Simulation summary

Al$_{2}$MnZr$_{6}$ (P-62m, hexagonal) by DFT (r2SCAN) → volume 20.7 Å³ per atom
TiV2Ga2 (P4/mbm) by DFT (r2SCAN) → volume 15.1 Å³ per atom
Ga$_{16}$Ir$_{3}$La$_{4}$ (P4/mmm, tetragonal) by DFT (r2SCAN) → volume 19.5 Å³ per atom
K$_{3}$PmSe$_{6}$Tb$_{2}$ (C2/m, monoclinic) by r²SCAN+rVV10 → volume 29.1 Å³ per atom
Cl$_{8}$FeIn$_{2}$ (C2/m, monoclinic) by r²SCAN+U+rVV10 → volume 29.1 Å³ per atom
CeFeKS$_{3}$ (Cmcm, orthorhombic) by r²SCAN+rVV10 → volume 25.0 Å³ per atom
Rb3Na(CO3)2 (P-3m1) by DFT (r2SCAN) → volume 16.4 Å³ per atom
Ba$_{3}$In$_{2}$O$_{9}$Pu (P-3m1, trigonal) by DFT (r2SCAN) → volume 15.3 Å³ per atom
C$_{15}$H$_{10}$F$_{6}$S$_{2}$ (P-1, triclinic) by r²SCAN+rVV10 → volume 10.8 Å³ per atom
C$_{2}$K$_{2}$O$_{6}$Rb (R-3m, rhombohedral) by DFT (r2SCAN) → volume 17.3 Å³ per atom
FeKO$_{4}$P (P2$_{1}$/c, monoclinic) by r²SCAN+U → volume 14.7 Å³ per atom
Y6Zn2Sb (Immm) by DFT (r2SCAN) → volume 27.6 Å³ per atom